{"formula": "chalcopyrite Ga₂SbAs", "xc": "r2SCAN + SOC", "remark": "The undoped crystal's own electrons and holes change the coefficient by 10 μV/K or more up to 10¹⁸ per cm³ at 900 K, and the second set's often at heavier doping and lower temperature too. Those values hang on the gap, and on giving electrons and holes the same relaxation time. r2SCAN usually makes a gap too narrow. HSE06 gives these bands a gap of 0.97 eV", "intrinsic Seebeck coefficient at 300 K [μV/K]": -740, "intrinsic Seebeck coefficient at 600 K [μV/K]": -373, "intrinsic Seebeck coefficient at 900 K [μV/K]": -280}